DFT results

orthorhombic SrMgGe2 [Pnma] by r²SCAN => lightness (L*) 71, a* value 1, colour coordinate b* -8, CIELAB chroma 8